{"compound": "bilayer Li2Pt(OH)6", "method": "r2SCAN+rVV10", "remark": "this method failed a lab check: normal stiffness", "normal interface stiffness (Knn) [GPa/nm]": 226}